{"formula": "tetragonal Cs2ThBr5I", "sg": "I4mm", "case": "I_Br^{0} center (5-fold site), 36-atom host supercell, chemical potentials taken from the elemental phases", "xc": "r²SCAN+D3(BJ)-ATM", "energy of formation [eV]": 0.58}
{"formula": "rhombohedral BaPdGe2", "sg": "R-3m", "case": "V_Pd^{0} center, 52-atom host supercell, chemical potentials taken from the elemental phases", "xc": "HSE06", "remark": "doubtful: it includes the strain energy of another functional's geometry", "energy of formation [eV]": 2.16}
{"formula": "monoclinic UFe8Al4", "sg": "C2/m", "case": "V_Fe^{0} center (site 1 of 2), 26-atom host supercell, chemical potentials taken from the elemental phases", "xc": "r2SCAN", "remark": "doubtful: it includes the strain energy of another functional's geometry", "energy of formation [eV]": 2.02}
{"formula": "monoclinic H2NiSeO5", "sg": "C2/c", "case": "V_O^{0} center (next to 2 H), 36-atom host supercell, chemical potentials taken from the elemental phases", "xc": "WC", "remark": "doubtful: it includes the strain energy of another functional's geometry", "energy of formation [eV]": 4.15}
{"formula": "monoclinic Mg2Sc3GaO8", "sg": "Cm", "case": "V_Mg^{0} center (site 2 of 2), 28-atom host supercell, chemical potentials taken from the elemental phases", "xc": "HSE06", "remark": "doubtful: it includes the strain energy of another functional's geometry", "energy of formation [eV]": 9.46}
{"formula": "orthorhombic InAl4P4As", "sg": "Imm2", "case": "In_Al^{0} center (site 3 of 4), 30-atom host supercell, chemical potentials taken from the elemental phases", "xc": "HSE06", "remark": "doubtful: it includes the strain energy of another functional's geometry", "energy of formation [eV]": 0.80}
{"formula": "tetragonal MgY2Pd3Al4", "sg": "P-4m2", "case": "V_Al^{0} center (site 3 of 3), 30-atom host supercell, chemical potentials taken from the elemental phases", "xc": "PBEsol", "energy of formation [eV]": 0.65}
{"formula": "orthorhombic BaHg2", "sg": "Imma", "case": "V_Ba^{0} center, in the barium-rich limit, using a cell of 24 atoms", "xc": "PBEsol", "energy of formation [eV]": 2.42}
{"formula": "orthorhombic SnGe2Si2", "sg": "Imm2", "case": "Ge_i^{0} center, 30-atom host supercell, chemical potentials taken from the elemental phases", "xc": "PET-OMat-S (machine-learned potential)", "energy of formation [eV]": 2.50}
{"formula": "Sr2MgAu3Ga4", "sg": "P-4m2", "case": "neutral Au vacancy (5-fold site), 30-atom cell, from the pure elements", "xc": "PBEsol", "energy of formation [eV]": 1.58}
{"formula": "Ba2GaBi5", "sg": "I4mm", "case": "neutral N interstitial, 32-atom cell, from the pure elements", "xc": "r2SCAN", "remark": "doubtful: it includes the strain energy of another functional's geometry", "energy of formation [eV]": 1.12}
{"formula": "tetragonal HfTiIr2Co2Zn2", "sg": "P-4m2", "case": "V_Zn^{0} center (site 1 of 2), 32-atom host supercell, chemical potentials taken from the elemental phases", "xc": "r2SCAN", "energy of formation [eV]": 2.95}